Simulation summary

[PBEsol ΔSCF on r2SCAN geometries] hexagonal gallium nitride, B_Ga-Sn_Ga, charge +1, atom: Sn with 4 N at 2.04 to 2.08 Å, part of the defect (remark: such values missed their lab check, which had only other elements): Sn 3d XPS chemical shift vs. Sn on the Ga site (q = +1) = 0.00 eV
[HSE06 ΔSCF on r2SCAN geometries] monoclinic HfO2 in P21/c, Sn on Hf's site next to Ta on Hf's site, charge -1, atom: Sn with 7 O at 2.12 to 2.58 Å, part of the defect (remark: such values missed their lab check, which had only other elements): Sn 3d XPS chemical shift vs. Sn on the Hf site (q = 0) = -2.23 eV
[r2SCAN ΔSCF] cubic diamond (carbon), Sn_C-Cᵢ, charge -2, atom: Sn with 6 C at 1.91 to 2.46 Å, part of the defect (remark: such values missed their lab check, which had only other elements; one k-point can split like atoms by about 0.3 eV): Sn 3d XPS chemical shift vs. Sn on the C site (q = 0) = -2.53 eV, initial-state term of ΔE_B(Sn 3d) (reference: Sn on the C site, defect charge 0) = -2.48 eV, final-state contribution to the Sn 3d core-level shift relative to Sn on the C site in charge state 0 = -0.05 eV
[HSE06 ΔSCF on r2SCAN geometries] zinc-blende gallium arsenide, B_Ga-Sn_Ga, charge +1, atom: Sn with 4 As at 2.59 to 2.63 Å, part of the defect (remark: such values missed their lab check, which had only other elements; one k-point can split like atoms by about 0.3 eV): Sn 3d XPS chemical shift vs. Sn on the Ga site (q = +1) = -0.01 eV